Calculated properties

| Compound | Space group | Method | Result | observed |
|---|---|---|---|---|
| TmNi2Sn | Fm-3m | DFT-r2SCAN | mean linear thermal expansion at 300 K in the full quasi-harmonic approximation by r2SCAN 19.0 10⁻⁶/K; share of the positive part of the expansion at 300 K that modes with a negative Grüneisen parameter cancel, by r2SCAN 0.0 % | - |
| Rb4BeP2 | R-3m | r²SCAN+rVV10, fully quasi-harmonic | mean linear thermal expansion at 300 K in the full quasi-harmonic approximation by r2SCAN 27.4 10⁻⁶/K | - |
| Br2ClLi3 | P-3m1 | r²SCAN, fully quasi-harmonic | mean linear thermal expansion at 300 K in the full quasi-harmonic approximation by r2SCAN 94.7 10⁻⁶/K | - |
| olivine-type LuNaO4Si | - | DFT-r2SCAN | mean linear thermal expansion at 300 K in the full quasi-harmonic approximation by r2SCAN 8.2 10⁻⁶/K; share of the positive part of the expansion at 300 K that modes with a negative Grüneisen parameter cancel, by r2SCAN 1 %; mismatch between 17 × 10⁻⁶/K and the mean linear thermal expansion at 300 K by r2SCAN 9.0 10⁻⁶/K | - |
| Au4BaCd2 | I4/mmm | DFT-r2SCAN | mean linear thermal expansion at 300 K in the full quasi-harmonic approximation by r2SCAN 34.2 10⁻⁶/K; share of the other modes' expansion at 300 K that stiffening modes cancel, by r2SCAN 0.0 % | - |
| LiSn3 | R-3m | DFT-r2SCAN | mean linear thermal expansion at 300 K in the full quasi-harmonic approximation by r2SCAN 12.7 10⁻⁶/K; share of the positive part of the expansion at 300 K that modes with a negative Grüneisen parameter cancel, by r2SCAN 12 %; thermal pressure coefficient with every mode excited by r2SCAN 1.34 MPa/K | - |
| LBO (B3LiO5) | - | DFT-r2SCAN | mean linear thermal expansion at 300 K in the full quasi-harmonic approximation by r2SCAN 7.8 10⁻⁶/K; share of the positive part of the expansion at 300 K that modes with a negative Grüneisen parameter cancel, by r2SCAN 1 % | linear thermal expansion coefficient -71 10⁻⁶/K (minimum principal value, strongly anisotropic) |
| AlOs2Ti | Fm-3m | r²SCAN, fully quasi-harmonic | mean linear thermal expansion at 300 K in the full quasi-harmonic approximation by r2SCAN 6.2 10⁻⁶/K | - |
| SrBiO2I | Cmcm | r²SCAN, fully quasi-harmonic | mean linear thermal expansion at 300 K in the full quasi-harmonic approximation by r2SCAN 20.0 10⁻⁶/K | - |
| CaC2-type C2La | - | r²SCAN, fully quasi-harmonic | mean linear thermal expansion at 300 K in the full quasi-harmonic approximation by r2SCAN 10.2 10⁻⁶/K | - |
| GeO4Th | I4_1/amd | r²SCAN, fully quasi-harmonic | mean linear thermal expansion at 300 K in the full quasi-harmonic approximation by r2SCAN 2.5 10⁻⁶/K | linear thermal expansion coefficient 4.2 10⁻⁶/K (β, zircon, along c, 293 to 793 K) |
| Na2O5PbSr2 | P-1 | DFT-r2SCAN | mean linear thermal expansion at 300 K in the full quasi-harmonic approximation by r2SCAN 12.9 10⁻⁶/K; share of the other modes' expansion at 300 K that stiffening modes cancel, by r2SCAN 0.0 %; mismatch with 17 × 10⁻⁶/K of the mean linear thermal expansion at 300 K by r2SCAN 4.6 10⁻⁶/K | - |
| Ge3La4 | I-43d | DFT-r2SCAN | mean linear thermal expansion at 300 K in the full quasi-harmonic approximation by r2SCAN 10.5 10⁻⁶/K; share of the positive part of the expansion at 300 K that modes with a negative Grüneisen parameter cancel, by r2SCAN 0.0 % | - |
| Li3TmZn5 | P-3m1 | DFT-r2SCAN | mean linear thermal expansion at 300 K in the full quasi-harmonic approximation by r2SCAN 25.3 10⁻⁶/K; share of the positive part of the expansion at 300 K that modes with a negative Grüneisen parameter cancel, by r2SCAN 0.0 %; product of Young's modulus and the square of r2SCAN's mean linear expansion at 300 K 40.3 J/(m³ K²) | - |
| ordered Cs0.5K0.5MgF3 | P4/mmm | DFT-r2SCAN | mean linear thermal expansion at 300 K in the full quasi-harmonic approximation by r2SCAN 22.5 10⁻⁶/K; share of the positive part of the expansion at 300 K that modes with a negative Grüneisen parameter cancel, by r2SCAN 0.0 % | - |
| BrTb3Te4 | Pnma | DFT-r2SCAN | mean linear thermal expansion at 300 K in the full quasi-harmonic approximation by r2SCAN 15.0 10⁻⁶/K; share of the positive part of the expansion at 300 K that modes with a negative Grüneisen parameter cancel, by r2SCAN 0.0 %; lowest thermal expansion in any direction at 300 K by r2SCAN 6.4 10⁻⁶/K; highest thermal expansion in any direction at 300 K by r2SCAN 21.7 10⁻⁶/K; thermal expansion along the least expanding axis at 300 K by r2SCAN 6.4 10⁻⁶/K | - |